Simulation summary

Task: estimate the AM05 result for the Ru-Pt-Ag-Ga compound RuPtAgGa (F-43m, #216) (cell parameters taken from RuPtAgAl).
Answer: D(E) averaged from about 0.2 eV below to about 0.2 eV above E<sub>F</sub> 0.922 states/eV per atom and average Fermi velocity 3.373 10⁵ m/s

Task: estimate the GGA-PBEsol result for NbSiAs (P4/nmm, #129) (-2% equibiaxial strain in (001)).
Answer: D(E) averaged from about 0.2 eV below to about 0.2 eV above E<sub>F</sub> 0.207 states/eV per atom, unscreened plasma energy averaged over polarisation directions 2.101 eV, free-carrier plasma energy in the ab plane 2.232 eV, ħω_p,c 1.810 eV, ρ<sub>0λ</sub> averaged over transport directions 49.98 10⁻¹⁶ Ω m² and ρ<sub>0λ</sub> within the basal plane 42.62 10⁻¹⁶ Ω m²